Calculated properties

We ran r2SCAN0 on Er8BeAl7O24 (space group P1, no. 1) (remark: 4f moments left out; the magnetic order is undecided) and found that its largest site-resolved magnetic moment is 0.69 μ_B and its magnetisation μ0M is 0.00 T.